First-principles data

Task: estimate the harmonic transition-state theory on optB88-vdW//rev-vdW-DF2 result for Al(CH₃)₃(a) → Al(CH₃)₂(a) + CH₃(a) on Al-terminated Al₃Ta(110) with 8.6 adsorbed CH₃O per nm² (A = 1.4 nm²) (remark: the same calculation in rev-vdW-DF2 missed its lab check on clean surfaces' barriers; the surface itself rearranges; the layer rearranges into a higher form than its reference, and a lower one may exist; an adsorbed state may be short-lived; the layer has a lower arrangement that the search missed; the saddle has no imaginary mode on a rigid slab; getting through the layer probably has a higher barrier).
Answer: common logarithm of the rate constant of the back reaction in s⁻¹ per site, at 300 °C and unit coverages -8.3

Task: estimate the harmonic transition-state theory on rev-vdW-DF2 result for the reaction Ir(cyclo[CH2CH2CHCHCH2CHCHCH])(MeCp)* → Ir(MeCp)* + cyclo[CH2CH2CHCHCH2CHCHCH]* on Ir(100) (remark: this method missed its lab check on barriers; close to its periodic image, so may depend on the cell's size; DFT didn't follow the whole path).
Answer: common logarithm of the rate constant of the back reaction in s⁻¹ per site, at 300 °C and unit coverages -4.7